Computed values

| Crystal | Space group | Case | Functional | Reciprocal of the direction-averaged inverse hole effective mass [m₀] | Strain-induced change in total energy [meV/atom] | Average in-plane stress (σ_xx + σ_yy)/2 (tensile > 0) [GPa] |
|---|---|---|---|---|---|---|
| ordered Na0.25Li0.75H | Pmmm, #47 | (100) in-plane biaxial strain of +1.5% | DFT-PBEsol | 0.612 | 0.602 | 1.294 |